DFT results

compound; method; remark; 0 K thermochemical limit for the reaction [eV]
the gas-phase dissociative ionization e⁻ + SiHFI → SiFI⁺ + H + 2 e⁻; B2GP-PLYP-D3(BJ)//ωB97X-D3(BJ); not checked against measurements; 11.27
the gas-phase dissociative electron attachment e⁻ + SbO2(OH) → SbO2⁻ + OH; r²SCAN-D4//ωB97X-D3(BJ); not checked against measurements; -0.66
the gas-phase dissociative ionization e⁻ + CF2ClI → CF2Cl + I⁺ + 2 e⁻; ωB97M-V//ωB97X-D3(BJ); -; 12.37
ion-pair process e⁻ + Rh(CO)(NH3) → [Rh(NH3)]⁻ + [CO]⁺ + e⁻ (gas phase); B2GP-PLYP-D3(BJ)//ωB97X-D3(BJ); "not checked against measurements; spin-contaminated"; 16.88